DFT results

Calculations on a threefold-coordinated Si atom with one dangling bond and three C neighbours, near the interface between Al₂O₃ and 4H-SiC(0001) (0.9 Å into the 4H-SiC from interface 1, the Si face, (0001), of 4H-SiC against Al2O3, total charge +1, reaction: Si-H + H on an anion → bare Si + H2) with r²SCAN (remark: one path at one site in one model; the H2 is bound to the site; a doubtful saddle; no saddle lies above both ends; the same calculation in HSE06 missed its lab check) yield an energy of the transition state relative to the neutral dangling bond alone, H2 in the gas and a hole at the valence edge of 4H-SiC of -1.01 eV.